sinoite (disilicon dinitride oxide), under biaxial strain of -0.8% in the (100) plane by evGW0@PBEsol → computed direct band gap 7.347 eV
ZrCuAl5 [P4/mmm] by DFT (PBEsol) → elastic stiffness constant C33 124.2 GPa, elastic stiffness constant C44 54.66 GPa, Poisson's ratio νH in the Hill approximation 0.294, polycrystalline longitudinal sound velocity 6.385 km s⁻¹, aggregate shear-wave velocity VS 3.450 km s⁻¹, elastic Debye temperature θD 450.8 K
Hf2GaN [P63/mmc, No. 194], +1.5% [1-100] uniaxial strain by DFT (r2SCAN) → lattice parameter a 3.238 Å, c-axis length 13.77 Å, density 11.81 g/cm3, mean nearest-neighbor separation 2.396 Å, shortest Hf–neighbor distance in the first coordination shell 2.239 Å, d_max from Hf to its first coordination shell 2.260 Å
Ti3TaAl4 [C2, No. 5] by DFT (r2SCAN) → electron-phonon mass enhancement parameter λ 0.647, electron MFP at 300 K 2.151 nm